| crystal | case | method | remark | Bader charge on Hf in the ground state [e] | Hf Bader charge (core-hole state, incl. hole charge) [e] |
|---|---|---|---|---|---|
| hydroxyl-covered monoclinic HfO2(-111) with OH densities of 2.3 nm⁻² (terminal) and 2.3 nm⁻² (bridging) | surface Hf atom (bonded to 6 O, and to O of the adsorbate; 1.8 Å below the adsorbate-free surface's top heavy atom) beside intact adsorbed HCOOH, coverage 0.76 per nm² | r2SCAN on r2SCAN+rVV10 geometries | at best metastable, as a reacted form is lower | 2.68 | 2.83 |